When Ni4AuAl3 (space group P4/mmm) is calculated with r²SCAN, the shear modulus is 63 GPa and the Young's modulus is 169 GPa.
We ran r2SCAN+rVV10 on AuBi (space group P63/mmc) and found that its shear modulus is 18 GPa and its Young's modulus is 52 GPa.
We ran r²SCAN on LiLaNi (space group Cmcm) and found that its shear modulus is 13 GPa and its Young's modulus is 33 GPa.
We ran r2SCAN+rVV10 on Bi3AlS6 (space group P21/m) and found that its shear modulus is 15 GPa and its Young's modulus is 37 GPa.
When BaTa2O6 (space group P-31m) is calculated with r²SCAN, the shear modulus is 39 GPa and the Young's modulus is 104 GPa.
We ran r2SCAN+rVV10 on Cu4SnP10 (space group R3m) and found that its shear modulus is 60 GPa and its Young's modulus is 140 GPa.
We ran r²SCAN on MoRu4Ga3 (space group I4/mmm) and found that its shear modulus is 107 GPa and its Young's modulus is 280 GPa.
When SrB2S4 (space group P21/c) is calculated with r2SCAN+rVV10, the shear modulus is 29 GPa and the Young's modulus is 74 GPa.
When Cu3Au2 (space group P4/m) is calculated with r²SCAN, the shear modulus is 35 GPa and the Young's modulus is 98 GPa.
We ran r2SCAN+rVV10 on MgCdGe2P4 (space group I-4) and found that its shear modulus is 37 GPa and its Young's modulus is 94 GPa.
We ran r²SCAN on Zr3ZnN (space group Cmcm) and found that its shear modulus is 85 GPa and its Young's modulus is 211 GPa.
When magnesiochromite (magnesium chromite) is calculated with r2SCAN+U+rVV10, the shear modulus is 75 GPa and the Young's modulus is 200 GPa.
When trinickel tellurate (space group R3) is calculated with r²SCAN, the shear modulus is 86 GPa and the Young's modulus is 224 GPa.
When Zr3Ti2Ga3 (space group P63/mcm) is calculated with r²SCAN, the shear modulus is 76 GPa and the Young's modulus is 189 GPa.
We ran r²SCAN on Fe7Co4Ga (space group P-1) and found that its shear modulus is 97 GPa and its Young's modulus is 247 GPa.
When La7Mo7O30 (space group R-3) is calculated with r2SCAN+rVV10, the shear modulus is 59 GPa and the Young's modulus is 154 GPa.